PdAu in Pm-3m was studied in MS2 (remark: doubtful), where its electronic DOS in a window of about ±0.4 eV centered on the Fermi energy equals 0.633 states/eV per atom.